Computed values

At the r²SCAN+rVV10 level, Sm(IO3)3·2H2O [P-1, No. 2] shows a C24 of 2.6 GPa, a C25 of -0.8 GPa, a C26 of -1.4 GPa, a C34 of -7.3 GPa, a C35 of 4.4 GPa and a C36 of -5.2 GPa. According to r²SCAN+rVV10, the nickel scandium bromide NiSc6Br10 [P-1, No. 2] has a C24 of -2.6 GPa, a C25 of -1.3 GPa, a C26 of -6.3 GPa, a C34 of -6.8 GPa, a C35 of -4.4 GPa and a C36 of -0.8 GPa.